Simulation summary

Fe on Ga's site next to a vacancy of N in wurtzite GaN [P63mc] (charge +2, spin 2, about Cs symmetry, nucleus: Ga with 4 N at 1.92 to 1.95 Å, 3.24 Å from the atom with the most spin) was studied in DD-PBE0 on HSE06 geometries (remark: the isotropic part lacks core polarization), where its isotropic ⁶⁹Ga hyperfine coupling a equals 15.9 MHz and its axial ⁶⁹Ga hyperfine coupling b (A∥ = a + 2b) equals 1.35 MHz.